TM predicts that orthorhombic CsHg2AlTe4 (space group I222) has a volume per atom of 37.5 Å3/atom.